Calculated properties

formula, case, theory, remark, lower limit of log10 of the uptake rate on TiSi2(001) over that on SiO2 (150 °C), lower limit of log10 of the uptake rate on TiSi2(001) over that on SiO2 (250 °C), lower limit of log10 of the uptake rate on TiSi2(001) over that on SiO2 (350 °C), upper limit of log10 of the uptake rate on TiSi2(001) over that on SiO2 (150 °C), upper limit of log10 of the uptake rate on TiSi2(001) over that on SiO2 (250 °C), upper limit of log10 of the uptake rate on TiSi2(001) over that on SiO2 (350 °C)
adsorbate-free C54-TiSi2(001) with respect to amorphous SiO2 with 4.1 surface OH groups/nm², "initial uptake of tricarbonyl(trimethylenemethane)ruthenium after the inhibitor 3-hexyne (100 Pa; a full layer wherever it stays), precursor partial pressure 10 Pa", transition-state theory on rev-vdW-DF2//r2SCAN+rVV10 (no better than guessing on published processes), "this method missed its lab check on sticking probabilities; first steps on ideal surfaces, not a film's selectivity; one patch of a glass that a learned potential made; the limits are for a further step that takes 1 s or no time; the reference surface relaxed to a lower form; the slab has a lower form; this approach missed its lab check on selectivity; uptake on TiSi2(001) is rough", -14.4, -14.5, -14.3, -11.7, -7.4, -4.3